We ran r2SCAN+rVV10 on Fe3CrO4(OH)4 (R3m) and found that its net spin moment is 0.1 Bohr magnetons per atom.

When Ba2PbO3 (P321) is calculated with r2SCAN+rVV10, the formation enthalpy is -2.3 eV atom⁻¹.